{"compound": "Pb2CuWO6", "space_group": "I4/m", "system": "under uniaxial strain of +1% in the [001] direction", "method": "GGA-PBEsol", "volume [Å³ per atom]": 13}
{"compound": "GeBi4Te7", "space_group": "P-3m1", "method": "rev-vdW-DF2", "volume [Å³ per atom]": 33}
{"compound": "YLaSi2O7", "space_group": "C2", "method": "GGA-PBEsol", "volume [Å³ per atom]": 14}
{"compound": "LuF3", "space_group": "P-3m1", "system": "under uniaxial strain of -2.4% in the [0001] direction", "method": "PBE+D3", "volume [Å³ per atom]": 14}